According to PET-OMat-S+D3(BJ) (machine-learned potential), triclinic ordered SnS₀.₅Se₁.₅ (P-1) has a Hill-averaged shear modulus G_H of 24.15 GPa, a Young's modulus (Voigt–Reuss–Hill average) of 59.79 GPa and a polycrystalline Poisson's ratio ν (Hill average) of 0.238.

At the PBEsol level, rhombohedral ordered Ba₀.₅Ca₀.₅F (R-3m) shows a Hill-averaged shear modulus G_H of 17.83 GPa, a Young's modulus (Voigt–Reuss–Hill average) of 46.71 GPa, a second-order elastic constant C11 of 65.67 GPa, a second-order elastic constant C12 of 29.40 GPa, a second-order elastic constant C13 of 27.20 GPa and a second-order elastic constant C33 of 70.12 GPa.

At the PET-OMat-S (machine-learned potential) level, Hf2IrPd (Cmcm) shows a Hill-averaged shear modulus G_H of 52.03 GPa, a Young's modulus (Voigt–Reuss–Hill average) of 141.6 GPa, a polycrystalline Poisson's ratio ν (Hill average) of 0.361, a v_L (polycrystal) of 4.029 km s⁻¹, a v_t (polycrystal) of 1.881 km s⁻¹ and a Debye temperature derived from elastic moduli of 238.4 K.

At the PBEsol level, cubic Mo₃Zn₂N (P4₁32) shows a Hill-averaged shear modulus G_H of 112.4 GPa, a Young's modulus (Voigt–Reuss–Hill average) of 292.8 GPa, a second-order elastic constant C11 of 379.9 GPa, a second-order elastic constant C12 of 180.8 GPa, a second-order elastic constant C44 of 121.9 GPa and a polycrystalline Poisson's ratio ν (Hill average) of 0.303.

According to SevenNet-0 (machine-learned potential), tetragonal NiAgCu₅ (I4mm) has a Hill-averaged shear modulus G_H of 37.32 GPa, a Young's modulus (Voigt–Reuss–Hill average) of 102.6 GPa, a second-order elastic constant C11 of 187.8 GPa, a second-order elastic constant C12 of 100.0 GPa, a second-order elastic constant C13 of 124.2 GPa and a second-order elastic constant C33 of 153.5 GPa.

At the r²SCAN+rVV10 level, cubic ordered GeTe₀.₂₅Se₀.₇₅ (Pm-3m) shows a Hill-averaged shear modulus G_H of 49.55 GPa, a Young's modulus (Voigt–Reuss–Hill average) of 117.5 GPa, a polycrystalline Poisson's ratio ν (Hill average) of 0.186, a v_L (polycrystal) of 4.654 km s⁻¹, a v_t (polycrystal) of 2.891 km s⁻¹ and a Debye temperature derived from elastic moduli of 333.9 K.

According to MACE-MPA-0 (machine-learned potential), monoclinic CuAu₃Ag₆ (C2) has a Hill-averaged shear modulus G_H of 25.77 GPa, a Young's modulus (Voigt–Reuss–Hill average) of 71.07 GPa, a frequency of the highest optical mode at Γ in the computed cell of 156.8 cm⁻¹, a ΔH_mix relative to Au₂Ag₃ (Immm) and Cu₂Ag₃ (Immm) of 2.511 meV per atom, a polycrystalline Poisson's ratio ν (Hill average) of 0.379 and a v_L (polycrystal) of 3.267 km s⁻¹.

According to SevenNet-l3i5 (machine-learned potential), monoclinic Ba₂Y₄Se₃S₃ (C2/m) has a Hill-averaged shear modulus G_H of 29.33 GPa, a Young's modulus (Voigt–Reuss–Hill average) of 76.16 GPa, a frequency of the highest optical mode at Γ in the computed cell of 258.3 cm⁻¹, a ΔH_mix relative to BaY₂S₃ (P-3m1) and BaY₂Se₃ (P-3m1) of 9.751 meV per atom, a polycrystalline Poisson's ratio ν (Hill average) of 0.298 and a v_L (polycrystal) of 4.463 km s⁻¹.

At the PET-OMAD-S (machine-learned potential) level, tetragonal CaY₂Cu (P4/mmm) shows a Hill-averaged shear modulus G_H of 22.17 GPa, a Young's modulus (Voigt–Reuss–Hill average) of 55.92 GPa, a second-order elastic constant C11 of 78.59 GPa, a second-order elastic constant C12 of 22.09 GPa, a second-order elastic constant C13 of 23.65 GPa and a second-order elastic constant C33 of 58.29 GPa.

According to EAM (force field), rhombohedral W₆Ni₇ (R-3m) has a Hill-averaged shear modulus G_H of 90.26 GPa, a Young's modulus (Voigt–Reuss–Hill average) of 237.2 GPa, a second-order elastic constant C11 of 367.2 GPa, a second-order elastic constant C12 of 160.3 GPa, a second-order elastic constant C13 of 131.6 GPa and a second-order elastic constant C33 of 334.6 GPa.

According to PBEsol, orthorhombic CaMg₂CdTe₃Se (Immm) has a Hill-averaged shear modulus G_H of 28.18 GPa, a Young's modulus (Voigt–Reuss–Hill average) of 71.35 GPa, a frequency of the highest optical mode at Γ in the computed cell of 220.7 cm⁻¹, a polycrystalline Poisson's ratio ν (Hill average) of 0.266, a v_L (polycrystal) of 4.118 km s⁻¹ and a v_t (polycrystal) of 2.326 km s⁻¹.

According to PET-OMat-S (machine-learned potential), monoclinic Pt₄MgGa₅ (Cm) has a Hill-averaged shear modulus G_H of 41.88 GPa, a Young's modulus (Voigt–Reuss–Hill average) of 112.8 GPa, a frequency of the highest optical mode at Γ in the computed cell of 307.0 cm⁻¹, a ΔH_mix relative to Pt₂Mg₃ (P-3m1) and Pt₂Ga₃ (P-3m1) of -31.87 meV per atom, a polycrystalline Poisson's ratio ν (Hill average) of 0.346 and a v_L (polycrystal) of 3.996 km s⁻¹.

According to EAM (force field), hexagonal Ni₂Cu₃Al₃ (P-62m) has a Hill-averaged shear modulus G_H of 16.98 GPa, a Young's modulus (Voigt–Reuss–Hill average) of 47.89 GPa, a second-order elastic constant C11 of 99.30 GPa, a second-order elastic constant C12 of 88.04 GPa, a second-order elastic constant C13 of 73.51 GPa and a second-order elastic constant C33 of 133.2 GPa.

According to MEAM (force field), trigonal Fe₂Co (P-3m1) has a Hill-averaged shear modulus G_H of 76.62 GPa, a Young's modulus (Voigt–Reuss–Hill average) of 203.5 GPa, a second-order elastic constant C11 of 355.8 GPa, a second-order elastic constant C12 of 138.8 GPa, a second-order elastic constant C13 of 108.2 GPa and a second-order elastic constant C33 of 352.2 GPa.

At the PET-OMat-S (machine-learned potential) level, triclinic Ti₈Fe₃CoIn₄ (P1) shows a Hill-averaged shear modulus G_H of 34.26 GPa, a Young's modulus (Voigt–Reuss–Hill average) of 92.06 GPa, a frequency of the highest optical mode at Γ in the computed cell of 290.7 cm⁻¹, a ΔH_mix relative to Ti₂CoIn (C2/m) and Ti₂FeIn (C2/m) of 2.551 meV per atom, a polycrystalline Poisson's ratio ν (Hill average) of 0.344 and a v_L (polycrystal) of 4.674 km s⁻¹.

According to EAM (force field), TaTi5Fe2 (P-4m2) has a Hill-averaged shear modulus G_H of 43.58 GPa, a Young's modulus (Voigt–Reuss–Hill average) of 118.0 GPa, a frequency of the highest optical mode at Γ in the computed cell of 455.4 cm⁻¹, a polycrystalline Poisson's ratio ν (Hill average) of 0.354, a v_L (polycrystal) of 5.342 km s⁻¹ and a v_t (polycrystal) of 2.537 km s⁻¹.